First-principles data

Crystal & Case & Method & e²qQ/h for ⁶⁹Ga [MHz] & net unpaired spin inside the atomic Voronoi polyhedron [electrons] \\
\hline
hexagonal GaN & $\mathrm{Fe_{Ga}}$-$\mathrm{Be_{i}}$ associate, charge +1, spin 2, about Cs symmetry, nucleus: Ga with 4 N at 1.92 to 1.96 Å, 3.15 Å from the atom with the most spin, mean of 2 alike & PBEsol on HSE06 geometries & 6.28 & 0.013 \\